Relaxed structures from a DFT study of Mo substituting for Cu at the (112)[1-10] symmetric tilt grain boundary in θ-CuAl2

They can include metastable forms and reference structures, such as a clean host or a free molecule. Learned potentials proposed many of the starting structures, and made any amorphous part.

A periodic cell (Al92Cu45Mo), relaxed in r2SCAN with the first 26 atoms held:
138
Lattice="8.4873 4.8752 0 0 9.7504 0 0 0 24.1337" pbc="T T T"
Cu 2.206 10.492 0.028
Al 5.259 6.214 0.235
Cu 5.397 8.657 0.212
Al 5.373 11.349 0.301
Al 1.018 3.475 0.866
Al 1.043 8.431 1.056
Cu 7.33 7.245 1.544
Cu 3.241 7.186 1.645
Cu 7.439 12.091 1.563
Cu 3.236 2.311 1.651
Al 3.938 4.649 1.85
Al 6.684 4.675 1.794
Al 3.839 9.618 1.832
Al 6.823 9.653 1.849
Cu 1.075 7.252 22.241
Cu 5.279 7.357 22.188
Al 4.603 9.841 22.171
Cu 5.276 12.266 22.185
Cu 1.073 2.346 22.286
Al 7.438 8.477 22.813
Al 7.352 13.242 23.09
Al 3.236 3.047 23.456
Al 3.141 7.976 23.458
Al 8.261 5.855 23.911
Al 8.46 10.733 23.936
Cu 2.489 5.522 24.067
Al 1.099 1.107 2.404
Al 1.145 5.879 2.391
Al 5.331 7.301 3.087
Al 5.353 12.138 3.069
Cu 7.469 6.052 3.734
Al 2.441 3.548 3.831
Cu 3.251 6.012 3.811
Al 2.456 8.412 3.829
Al 8.276 8.439 3.763
Cu 3.241 10.907 3.831
Cu 7.506 10.945 3.789
Al 8.275 13.342 3.761
Al 5.375 4.742 4.458
Al 5.373 9.62 4.459
Al 1.123 1.245 5.214
Al 1.147 6.119 5.216
Cu 7.506 4.862 5.831
Al 6.746 7.304 5.846
Cu 7.514 9.747 5.846
Al 4.031 2.401 5.892
Cu 3.268 4.836 5.904
Al 4.028 7.268 5.89
Cu 3.257 9.702 5.887
Al 6.742 12.184 5.868
Al 1.159 3.597 6.529
Al 1.134 8.468 6.525
Al 5.411 4.921 7.29
Al 5.377 9.813 7.27
Al 8.332 6.169 7.87
Cu 7.533 8.575 7.902
Cu 7.542 13.42 7.937
Cu 3.284 3.65 8.003
Al 2.498 6.09 7.993
Cu 3.249 8.513 7.974
Al 2.489 10.976 7.951
Al 8.311 11.045 7.954
Al 5.403 7.289 8.581
Al 5.408 12.157 8.601
Al 1.166 3.85 9.352
Al 1.143 8.669 9.36
Al 6.728 9.858 9.829
Al 6.922 5.048 9.85
Al 4.119 4.841 10.026
Cu 7.556 7.451 10.042
Al 3.898 9.719 10.035
Cu 3.231 2.395 10.094
Cu 3.265 7.275 10.095
Cu 7.433 12.24 10.201
Al 1.172 1.422 11.039
Al 1.144 6.231 10.988
Al 5.482 6.854 11.289
Al 5.246 11.531 11.399
Al 0.062 8.818 11.873
Al 8.484 8.777 11.857
Mo 5.918 4.274 12.046
Cu 6.022 9.208 12.116
Cu 3.369 5.889 12.261
Al 3.183 8.349 12.295
Al 3.17 3.293 12.379
Al 7.422 11.229 12.918
Al 7.382 6.175 13.195
Cu 1.036 2.514 13.584
Cu 1.096 7.391 13.604
Cu 5.193 7.394 13.699
Al 1.642 4.989 13.827
Al 1.732 9.901 13.829
Cu 5.171 12.213 13.836
Al 4.438 9.92 13.981
Al 4.487 4.961 14.171
Al 7.297 8.721 14.444
Al 7.271 13.52 14.488
Al 3.068 2.452 15.173
Al 3.118 7.303 15.157
Al 0.215 1.288 15.823
Cu 0.945 3.694 15.822
Al 0.219 6.171 15.806
Cu 0.96 8.56 15.797
Cu 5.203 8.575 15.909
Al 6.029 11.035 15.932
Cu 5.228 3.656 16.017
Al 6.039 6.21 15.987
Al 3.089 9.841 16.542
Al 3.094 4.977 16.57
Al 7.341 8.519 17.278
Al 7.362 13.382 17.31
Al 1.744 2.448 17.917
Cu 0.984 4.881 17.924
Al 1.728 7.326 17.912
Cu 0.98 9.766 17.905
Cu 5.222 4.917 18.029
Al 4.44 7.356 17.996
Cu 5.228 9.792 17.997
Al 4.438 12.217 18.039
Al 7.358 6.17 18.604
Al 7.36 11.034 18.594
Al 3.107 4.833 19.393
Al 3.1 9.716 19.355
Cu 0.982 1.217 20.013
Al 0.192 3.594 19.994
Cu 0.985 6.095 20.003
Al 0.209 8.486 20.001
Al 6.032 3.669 20.076
Cu 5.241 6.144 20.078
Al 6.018 8.547 20.066
Cu 5.253 10.992 20.085
Al 3.115 2.482 20.694
Al 3.115 7.381 20.683
Al 7.373 5.944 21.388
Al 7.391 10.923 21.405
Al 1.716 4.742 21.912
Al 1.75 9.653 21.923
Al 4.534 4.927 22.093

A periodic cell (Al92Cu45Mo), relaxed in r2SCAN with the first 26 atoms held:
138
Lattice="8.4873 4.8752 0 0 9.7504 0 0 0 24.1337" pbc="T T T"
Cu 2.206 10.492 0.028
Al 5.259 6.214 0.235
Cu 5.397 8.657 0.212
Al 5.373 11.349 0.301
Al 1.018 3.475 0.866
Al 1.043 8.431 1.056
Cu 7.33 7.245 1.544
Cu 3.241 7.186 1.645
Cu 7.439 12.091 1.563
Cu 3.236 2.311 1.651
Al 3.938 4.649 1.85
Al 6.684 4.675 1.794
Al 3.839 9.618 1.832
Al 6.823 9.653 1.849
Cu 1.075 7.252 22.241
Cu 5.279 7.357 22.188
Al 4.603 9.841 22.171
Cu 5.276 12.266 22.185
Cu 1.073 2.346 22.286
Al 7.438 8.477 22.813
Al 7.352 13.242 23.09
Al 3.236 3.047 23.456
Al 3.141 7.976 23.458
Al 8.261 5.855 23.911
Al 8.46 10.733 23.936
Cu 2.489 5.522 24.067
Al 1.084 1.109 2.398
Al 1.132 5.874 2.383
Al 5.324 7.302 3.072
Al 5.356 12.131 3.067
Cu 7.452 6.053 3.736
Al 2.424 3.541 3.812
Cu 3.232 6.015 3.796
Al 2.442 8.417 3.808
Al 8.259 8.434 3.778
Cu 3.227 10.91 3.807
Cu 7.503 10.933 3.796
Al 8.259 13.337 3.758
Al 5.356 4.743 4.446
Al 5.375 9.621 4.444
Al 1.101 1.243 5.195
Al 1.132 6.099 5.21
Cu 7.475 4.86 5.822
Al 4.042 7.273 5.829
Al 6.7 12.185 5.844
Al 4.016 2.407 5.87
Cu 3.24 4.811 5.87
Al 6.732 7.289 5.874
Cu 3.259 9.728 5.853
Cu 7.5 9.716 5.87
Al 1.102 8.474 6.436
Al 1.124 3.556 6.519
Al 5.355 4.93 7.293
Al 5.41 9.809 7.27
Al 2.52 6.109 7.86
Cu 3.249 8.517 7.87
Al 2.472 10.995 7.912
Al 8.276 11.049 7.865
Cu 7.468 13.457 7.927
Cu 3.264 3.642 7.987
Al 8.223 6.123 7.965
Cu 7.516 8.493 7.965
Al 5.411 7.278 8.593
Al 5.398 12.157 8.631
Al 1.131 8.869 9.152
Al 1.142 3.444 9.291
Al 4.135 9.789 9.812
Al 6.938 9.856 9.906
Al 6.739 4.901 10.043
Cu 3.229 7.458 9.984
Cu 3.3 2.331 10.102
Al 3.836 4.822 10.108
Cu 7.528 12.284 10.101
Al 1.162 6.056 10.185
Cu 7.507 7.339 10.339
Al 1.279 1.315 11.19
Al 5.259 6.726 11.313
Al 5.372 11.618 11.416
Al 0.84 8.306 11.665
Al 0.379 4.129 11.904
Cu 6.31 9.099 12.119
Al 3.493 8.622 12.179
Mo 2.818 6.094 12.259
Cu 6.932 13.44 12.288
Al 3.108 3.317 12.363
Al 7.464 6.138 12.872
Al 7.341 11.071 13.35
Al 4.791 4.998 13.638
Cu 1.039 2.454 13.656
Cu 5.256 7.419 13.656
Cu 0.942 7.353 13.849
Cu 5.202 12.336 13.758
Al 1.839 9.886 13.881
Al 4.633 9.98 13.968
Al 1.761 4.933 14.17
Al 7.385 8.534 14.478
Al 7.379 13.645 14.637
Al 3.154 7.257 14.984
Al 3.118 2.452 15.181
Al 0.21 1.261 15.863
Cu 0.965 3.631 15.94
Cu 5.201 3.773 15.897
Al 5.986 6.177 15.88
Cu 1.042 8.57 15.894
Cu 5.232 8.554 15.891
Al 0.155 6.167 15.985
Al 5.991 11.107 15.96
Al 3.129 9.84 16.532
Al 3.109 5.03 16.627
Al 7.33 8.501 17.309
Al 7.348 13.401 17.362
Al 1.768 2.435 17.973
Cu 0.981 4.872 17.996
Cu 5.237 4.915 18.008
Al 1.774 7.319 17.981
Al 4.472 7.351 17.979
Cu 1.003 9.756 17.953
Cu 5.226 9.791 17.98
Al 4.465 12.246 17.985
Al 7.367 6.167 18.611
Al 7.365 11.027 18.617
Al 3.121 4.846 19.407
Al 3.123 9.714 19.374
Cu 0.997 1.214 20.03
Al 0.182 3.587 20.029
Cu 0.983 6.098 20.047
Al 0.204 8.48 20.032
Al 6.03 3.669 20.064
Cu 5.25 6.139 20.07
Al 6.014 8.552 20.071
Cu 5.247 10.996 20.076
Al 3.12 2.487 20.704
Al 3.125 7.375 20.7
Al 7.374 5.944 21.39
Al 7.38 10.925 21.419
Al 1.717 4.739 21.926
Al 1.753 9.652 21.935
Al 4.537 4.928 22.093

A periodic cell (Al92Cu45Mo), relaxed in r2SCAN with the first 26 atoms held:
138
Lattice="8.4873 4.8752 0 0 9.7504 0 0 0 24.1337" pbc="T T T"
Cu 2.206 10.492 0.028
Al 5.259 6.214 0.235
Cu 5.397 8.657 0.212
Al 5.373 11.349 0.301
Al 1.018 3.475 0.866
Al 1.043 8.431 1.056
Cu 7.33 7.245 1.544
Cu 3.241 7.186 1.645
Cu 7.439 12.091 1.563
Cu 3.236 2.311 1.651
Al 3.938 4.649 1.85
Al 6.684 4.675 1.794
Al 3.839 9.618 1.832
Al 6.823 9.653 1.849
Cu 1.075 7.252 22.241
Cu 5.279 7.357 22.188
Al 4.603 9.841 22.171
Cu 5.276 12.266 22.185
Cu 1.073 2.346 22.286
Al 7.438 8.477 22.813
Al 7.352 13.242 23.09
Al 3.236 3.047 23.456
Al 3.141 7.976 23.458
Al 8.261 5.855 23.911
Al 8.46 10.733 23.936
Cu 2.489 5.522 24.067
Al 1.087 1.112 2.398
Al 1.131 5.873 2.387
Al 5.319 7.284 3.082
Al 5.35 12.12 3.081
Cu 7.452 6.042 3.735
Al 8.261 13.319 3.749
Al 2.411 3.516 3.821
Cu 3.217 5.992 3.811
Al 2.439 8.395 3.831
Al 8.245 8.425 3.78
Cu 3.229 10.883 3.832
Cu 7.498 10.915 3.786
Al 5.336 4.735 4.44
Al 5.357 9.597 4.458
Al 1.104 1.216 5.196
Al 1.101 6.068 5.238
Cu 7.469 4.833 5.802
Al 6.699 7.274 5.835
Al 6.724 12.153 5.825
Al 4.012 2.352 5.914
Cu 3.209 4.771 5.887
Al 4.003 7.215 5.896
Cu 3.238 9.665 5.892
Cu 7.464 9.722 5.871
Al 1.09 3.546 6.533
Al 1.11 8.45 6.486
Al 5.331 4.898 7.245
Al 5.33 9.745 7.293
Al 8.264 6.139 7.864
Cu 7.464 8.473 7.916
Cu 7.474 13.434 7.872
Cu 3.233 3.571 7.983
Al 2.459 6.023 7.96
Cu 3.208 8.434 7.973
Al 2.445 10.909 7.973
Al 8.272 11.009 7.952
Al 5.359 7.212 8.627
Al 5.339 12.107 8.628
Al 1.077 3.625 9.328
Al 1.105 8.668 9.317
Al 6.707 4.99 9.849
Al 6.702 9.859 9.798
Al 3.889 9.68 10.03
Cu 3.155 2.339 10.115
Al 3.819 4.769 10.085
Cu 3.244 7.253 10.111
Cu 7.393 7.379 10.171
Mo 7.452 12.299 10.207
Al 1.078 6.071 10.604
Al 1.119 1.482 11.188
Al 5.334 6.616 11.436
Al 5.224 11.617 11.382
Al 0.24 8.839 11.901
Al 8.443 8.803 11.866
Cu 5.869 9.07 11.927
Cu 6.264 4.197 12.146
Cu 3.032 5.934 12.227
Al 3.209 8.373 12.335
Al 3.093 3.29 12.375
Al 7.52 11.298 12.735
Al 7.416 6.234 13.192
Cu 1.028 2.578 13.659
Cu 1.173 7.458 13.715
Cu 5.216 12.358 13.745
Cu 5.235 7.489 13.752
Al 1.566 5.035 13.861
Al 4.611 5.053 13.897
Al 1.802 9.985 13.881
Al 4.543 10.027 13.881
Al 7.333 8.875 14.411
Al 7.392 13.522 14.493
Al 3.121 2.553 15.162
Al 3.174 7.387 15.221
Al 0.232 1.346 15.849
Cu 0.978 3.761 15.851
Cu 5.247 3.776 15.914
Al 0.229 6.253 15.875
Al 6.024 6.259 15.899
Cu 1.035 8.641 15.86
Cu 5.263 8.688 15.888
Al 6.047 11.142 15.897
Al 3.124 5.05 16.545
Al 3.138 9.952 16.549
Al 7.37 8.565 17.284
Al 7.382 13.438 17.297
Al 1.774 2.503 17.933
Cu 1.01 4.94 17.94
Cu 1.006 9.823 17.935
Cu 5.254 4.967 17.98
Al 1.775 7.379 17.954
Al 4.489 7.411 17.967
Cu 5.258 9.853 17.988
Al 4.478 12.28 17.981
Al 7.379 6.223 18.599
Al 7.384 11.09 18.606
Al 3.132 4.866 19.375
Al 3.129 9.75 19.366
Cu 1.003 1.252 20.022
Al 0.199 3.629 19.993
Cu 1.001 6.127 20.024
Al 0.212 8.515 20.009
Al 6.035 3.697 20.059
Cu 5.256 6.163 20.056
Al 6.03 8.579 20.068
Cu 5.259 11.025 20.078
Al 3.128 2.515 20.694
Al 3.128 7.404 20.683
Al 7.38 5.949 21.381
Al 7.393 10.925 21.407
Al 1.722 4.751 21.914
Al 1.754 9.661 21.927
Al 4.543 4.931 22.082

A periodic cell (Al92Cu45Mo), relaxed in r2SCAN with the first 26 atoms held:
138
Lattice="8.4873 4.8752 0 0 9.7504 0 0 0 24.1337" pbc="T T T"
Cu 2.206 10.492 0.028
Al 5.259 6.214 0.235
Cu 5.397 8.657 0.212
Al 5.373 11.349 0.301
Al 1.018 3.475 0.866
Al 1.043 8.431 1.056
Cu 7.33 7.245 1.544
Cu 3.241 7.186 1.645
Cu 7.439 12.091 1.563
Cu 3.236 2.311 1.651
Al 3.938 4.649 1.85
Al 6.684 4.675 1.794
Al 3.839 9.618 1.832
Al 6.823 9.653 1.849
Cu 1.075 7.252 22.241
Cu 5.279 7.357 22.188
Al 4.603 9.841 22.171
Cu 5.276 12.266 22.185
Cu 1.073 2.346 22.286
Al 7.438 8.477 22.813
Al 7.352 13.242 23.09
Al 3.236 3.047 23.456
Al 3.141 7.976 23.458
Al 8.261 5.855 23.911
Al 8.46 10.733 23.936
Cu 2.489 5.522 24.067
Al 1.089 1.113 2.407
Al 1.133 5.879 2.389
Al 5.32 7.3 3.085
Al 5.349 12.132 3.077
Cu 7.453 6.052 3.735
Al 2.423 3.54 3.829
Cu 3.231 6.008 3.809
Al 2.443 8.412 3.825
Al 8.257 8.435 3.786
Cu 3.225 10.901 3.833
Cu 7.495 10.935 3.788
Al 8.257 13.339 3.761
Al 5.352 4.745 4.452
Al 5.354 9.618 4.466
Al 1.1 1.246 5.212
Al 1.119 6.104 5.218
Cu 7.481 4.87 5.824
Al 6.703 12.177 5.843
Al 3.994 2.39 5.908
Cu 3.229 4.819 5.902
Al 4 7.26 5.886
Al 6.719 7.3 5.87
Cu 3.231 9.705 5.896
Cu 7.475 9.732 5.861
Al 1.109 8.457 6.512
Al 1.106 3.579 6.55
Al 5.353 4.929 7.271
Al 5.359 9.797 7.304
Al 8.283 6.165 7.924
Al 8.286 11.056 7.91
Cu 7.476 13.432 7.895
Cu 3.216 3.644 8.006
Al 2.456 6.09 7.98
Cu 3.242 8.501 7.97
Cu 7.502 8.564 7.958
Al 2.466 10.956 7.995
Al 5.372 7.269 8.592
Al 5.349 12.149 8.586
Al 1.103 8.654 9.292
Al 1.104 3.849 9.4
Al 6.742 5.014 9.819
Al 6.819 9.923 9.885
Al 3.961 9.696 10.034
Cu 3.229 2.364 10.099
Al 3.929 4.785 10.103
Cu 3.22 7.26 10.077
Cu 7.393 12.334 10.109
Cu 7.419 7.414 10.16
Al 1.115 1.401 10.907
Al 1.003 6.326 11.037
Al 5.331 6.725 11.348
Al 5.298 11.619 11.379
Al 0.152 8.84 11.811
Al 0.041 3.914 11.906
Cu 6.176 4.2 12.015
Cu 6.011 9.119 12.028
Cu 3.159 5.916 12.248
Al 3.188 8.385 12.29
Al 3.115 3.248 12.354
Al 7.443 6.247 12.995
Al 7.387 11.062 13.161
Mo 1.133 7.369 13.604
Cu 1.039 2.534 13.653
Cu 5.232 7.427 13.718
Cu 5.23 12.322 13.714
Al 4.682 4.986 13.899
Al 1.768 9.942 13.868
Al 4.556 9.975 13.92
Al 1.761 4.933 13.978
Al 7.414 13.548 14.413
Al 7.349 8.625 14.497
Al 3.136 2.478 15.111
Al 3.171 7.311 15.245
Al 0.241 6.188 15.836
Al 0.218 1.306 15.883
Cu 1.01 3.65 15.908
Cu 5.302 3.705 15.904
Al 6.023 6.208 15.897
Cu 1.023 8.63 15.886
Cu 5.236 8.609 15.903
Al 6.05 11.063 15.917
Al 3.148 4.955 16.578
Al 3.144 9.905 16.566
Al 7.37 8.526 17.296
Al 7.384 13.425 17.312
Cu 1.011 4.913 17.939
Al 1.791 2.463 17.97
Cu 5.254 4.918 17.982
Al 1.751 7.344 17.965
Al 4.473 7.365 17.96
Cu 1.011 9.78 17.958
Cu 5.264 9.804 17.998
Al 4.49 12.235 17.971
Al 7.373 6.188 18.612
Al 7.397 11.049 18.591
Al 3.132 4.833 19.385
Al 3.139 9.734 19.378
Cu 0.999 1.232 20.026
Al 0.201 3.612 19.999
Al 6.042 3.674 20.05
Cu 1.003 6.1 20.027
Al 0.214 8.49 20.028
Cu 5.25 6.139 20.054
Al 6.031 8.553 20.073
Cu 5.27 11.005 20.078
Al 3.13 2.493 20.701
Al 3.128 7.384 20.68
Al 7.375 5.938 21.39
Al 7.397 10.92 21.407
Al 1.721 4.741 21.919
Al 1.758 9.66 21.93
Al 4.54 4.928 22.082

A periodic cell (Al92Cu45Mo), relaxed in r2SCAN with the first 26 atoms held:
138
Lattice="8.4873 4.8752 0 0 9.7504 0 0 0 24.1337" pbc="T T T"
Cu 2.206 10.492 0.028
Al 5.259 6.214 0.235
Cu 5.397 8.657 0.212
Al 5.373 11.349 0.301
Al 1.018 3.475 0.866
Al 1.043 8.431 1.056
Cu 7.33 7.245 1.544
Cu 3.241 7.186 1.645
Cu 7.439 12.091 1.563
Cu 3.236 2.311 1.651
Al 3.938 4.649 1.85
Al 6.684 4.675 1.794
Al 3.839 9.618 1.832
Al 6.823 9.653 1.849
Cu 1.075 7.252 22.241
Cu 5.279 7.357 22.188
Al 4.603 9.841 22.171
Cu 5.276 12.266 22.185
Cu 1.073 2.346 22.286
Al 7.438 8.477 22.813
Al 7.352 13.242 23.09
Al 3.236 3.047 23.456
Al 3.141 7.976 23.458
Al 8.261 5.855 23.911
Al 8.46 10.733 23.936
Cu 2.489 5.522 24.067
Al 1.086 1.101 2.404
Al 1.133 5.883 2.383
Al 5.326 7.29 3.094
Al 5.343 12.122 3.068
Cu 7.454 6.031 3.734
Al 2.419 3.525 3.832
Cu 3.239 5.997 3.816
Al 2.431 8.392 3.822
Al 8.255 8.42 3.768
Cu 3.21 10.886 3.829
Cu 7.491 10.935 3.79
Al 8.251 13.331 3.764
Al 5.355 4.72 4.448
Al 5.337 9.615 4.45
Al 1.083 1.206 5.228
Al 1.124 6.088 5.202
Al 6.734 7.276 5.831
Cu 7.466 9.711 5.826
Al 6.694 12.161 5.844
Al 3.998 2.35 5.903
Cu 3.235 4.785 5.894
Cu 7.472 4.855 5.852
Al 4.014 7.23 5.911
Cu 3.211 9.668 5.887
Al 1.104 3.574 6.499
Al 1.095 8.426 6.512
Al 5.337 4.871 7.268
Al 5.333 9.789 7.269
Cu 7.473 8.564 7.886
Al 8.286 11.034 7.865
Cu 7.462 13.365 7.913
Cu 3.201 3.578 7.987
Al 2.466 6.039 7.99
Al 8.258 6.128 7.98
Cu 3.238 8.453 7.968
Al 2.449 10.911 7.976
Al 5.332 7.219 8.599
Al 5.363 12.113 8.636
Al 1.086 3.755 9.333
Al 1.094 8.601 9.273
Al 6.666 4.958 9.827
Al 6.794 9.916 9.869
Al 3.927 9.682 10.018
Cu 3.251 2.348 10.112
Al 3.826 4.756 10.11
Cu 3.159 7.266 10.111
Mo 7.4 7.415 10.209
Cu 7.404 12.306 10.205
Al 1.124 1.285 10.678
Al 1.02 6.225 10.841
Al 5.269 6.669 11.389
Al 5.266 11.578 11.421
Al 0.255 8.787 11.822
Al 0.087 3.957 11.943
Cu 6.003 9.121 12.037
Cu 6.299 4.096 12.093
Cu 3.081 5.966 12.272
Al 3.207 8.42 12.312
Al 3.091 3.225 12.394
Al 7.555 6.344 12.738
Al 7.46 11.169 13.022
Cu 1.163 7.409 13.631
Cu 5.219 7.465 13.746
Cu 1.056 2.601 13.761
Al 1.766 10.018 13.818
Cu 5.249 12.343 13.753
Al 4.678 5.04 13.858
Al 4.542 9.997 13.914
Al 1.701 4.999 13.958
Al 7.407 13.67 14.411
Al 7.354 8.711 14.481
Al 3.155 2.533 15.188
Al 3.151 7.379 15.19
Cu 1.016 8.645 15.797
Al 0.221 1.344 15.858
Cu 1.005 3.745 15.925
Cu 5.277 3.782 15.899
Al 0.242 6.24 15.853
Al 6.037 6.256 15.898
Cu 5.247 8.656 15.902
Al 6.056 11.122 15.894
Al 3.128 9.926 16.536
Al 3.145 5.055 16.56
Al 7.366 8.564 17.306
Al 7.396 13.43 17.27
Al 1.77 7.383 17.926
Cu 1.011 9.808 17.923
Al 1.79 2.489 17.966
Cu 1.014 4.947 17.958
Cu 5.262 4.957 17.98
Al 4.486 7.398 17.976
Cu 5.257 9.848 17.985
Al 4.494 12.277 17.967
Al 7.386 6.207 18.595
Al 7.382 11.095 18.606
Al 3.14 4.869 19.383
Al 3.127 9.741 19.359
Cu 1.001 1.244 20.026
Al 0.201 3.627 20.005
Cu 1.006 6.13 20.022
Al 0.213 8.512 19.997
Al 6.041 3.69 20.056
Cu 5.262 6.16 20.059
Al 6.028 8.578 20.071
Cu 5.258 11.021 20.075
Al 3.125 2.51 20.691
Al 3.135 7.404 20.688
Al 7.38 5.936 21.384
Al 7.394 10.935 21.404
Al 1.725 4.752 21.917
Al 1.757 9.658 21.924
Al 4.545 4.93 22.082

A periodic cell (Al92Cu45Mo), relaxed in r2SCAN with the first 26 atoms held:
138
Lattice="8.4873 4.8752 0 0 9.7504 0 0 0 24.1337" pbc="T T T"
Cu 2.206 10.492 0.028
Al 5.259 6.214 0.235
Cu 5.397 8.657 0.212
Al 5.373 11.349 0.301
Al 1.018 3.475 0.866
Al 1.043 8.431 1.056
Cu 7.33 7.245 1.544
Cu 3.241 7.186 1.645
Cu 7.439 12.091 1.563
Cu 3.236 2.311 1.651
Al 3.938 4.649 1.85
Al 6.684 4.675 1.794
Al 3.839 9.618 1.832
Al 6.823 9.653 1.849
Cu 1.075 7.252 22.241
Cu 5.279 7.357 22.188
Al 4.603 9.841 22.171
Cu 5.276 12.266 22.185
Cu 1.073 2.346 22.286
Al 7.438 8.477 22.813
Al 7.352 13.242 23.09
Al 3.236 3.047 23.456
Al 3.141 7.976 23.458
Al 8.261 5.855 23.911
Al 8.46 10.733 23.936
Cu 2.489 5.522 24.067
Al 1.083 1.109 2.397
Al 1.13 5.883 2.381
Al 5.32 7.305 3.073
Al 5.345 12.139 3.068
Cu 7.447 6.057 3.73
Al 2.414 3.553 3.814
Cu 3.224 6.027 3.798
Al 2.434 8.428 3.825
Al 8.252 8.441 3.785
Cu 3.22 10.913 3.815
Cu 7.49 10.945 3.78
Al 8.259 13.345 3.76
Al 5.343 4.76 4.441
Al 5.345 9.624 4.455
Al 1.097 1.259 5.203
Al 1.105 6.132 5.212
Cu 7.473 4.882 5.815
Al 6.696 7.307 5.847
Cu 7.463 9.74 5.843
Al 6.695 12.192 5.825
Al 3.993 2.425 5.863
Cu 3.218 4.856 5.869
Al 3.991 7.293 5.884
Cu 3.229 9.733 5.879
Al 1.097 3.619 6.532
Al 1.11 8.505 6.533
Al 5.345 4.959 7.263
Al 5.344 9.827 7.292
Cu 3.209 3.693 7.941
Al 8.259 6.147 7.911
Cu 7.481 8.56 7.929
Al 2.439 11.003 7.938
Al 8.275 11.021 7.874
Cu 7.478 13.459 7.873
Al 2.451 6.133 7.953
Cu 3.208 8.553 7.965
Al 5.346 12.2 8.52
Al 5.341 7.303 8.557
Al 1.094 3.863 9.398
Al 1.085 8.782 9.423
Al 6.722 4.976 9.902
Al 6.717 9.893 9.867
Cu 7.535 12.264 9.93
Cu 3.175 2.486 10.014
Al 3.879 4.935 10.042
Cu 7.533 7.333 10.046
Al 3.909 9.844 10.014
Cu 3.119 7.353 10.078
Al 1.194 1.371 10.995
Al 0.981 6.26 11.009
Al 5.354 7.241 11.221
Al 5.381 11.993 11.182
Al 8.19 8.764 11.909
Cu 5.443 4.828 12.012
Cu 5.595 9.645 12.104
Al 7.657 13.282 12.147
Al 3.154 3.271 12.347
Cu 3.181 6.08 12.312
Al 3.115 8.522 12.27
Al 7.392 6.21 12.813
Al 7.408 10.904 13.437
Cu 0.986 2.506 13.547
Cu 1.093 7.359 13.514
Cu 5.176 7.404 13.649
Al 1.336 9.833 13.625
Mo 5.359 12.349 13.678
Al 1.496 4.936 13.754
Al 4.271 10.035 14.118
Al 4.337 4.986 14.19
Al 7.333 8.422 14.539
Al 7.336 13.68 14.72
Al 3.128 2.484 15.144
Al 3.116 7.313 15.111
Al 0.272 1.257 15.839
Cu 1.026 3.639 15.838
Cu 1.025 8.527 15.821
Al 0.301 6.133 15.894
Cu 5.217 8.545 15.903
Al 6.076 11.061 15.933
Cu 5.246 3.72 16.048
Al 6.048 6.204 16.002
Al 3.099 5.008 16.633
Al 3.103 9.844 16.582
Al 7.359 8.503 17.299
Al 7.402 13.382 17.419
Al 1.793 2.432 17.928
Cu 0.999 4.846 17.949
Al 1.785 7.314 17.944
Cu 1.022 9.752 17.935
Al 4.47 7.359 18.014
Cu 5.246 9.79 17.987
Cu 5.249 4.92 18.059
Al 4.49 12.225 18.057
Al 7.393 6.175 18.632
Al 7.371 11.002 18.601
Al 3.124 4.837 19.417
Al 3.139 9.702 19.385
Cu 1.015 1.211 20.024
Al 0.201 3.579 20.009
Cu 0.992 6.083 20.015
Al 0.22 8.476 20.012
Al 6.051 3.669 20.101
Cu 5.258 6.144 20.087
Al 6.029 8.551 20.075
Cu 5.268 10.987 20.093
Al 3.129 2.479 20.699
Al 3.123 7.37 20.7
Al 7.389 5.94 21.395
Al 7.397 10.919 21.412
Al 1.722 4.74 21.92
Al 1.753 9.651 21.932
Al 4.539 4.93 22.103
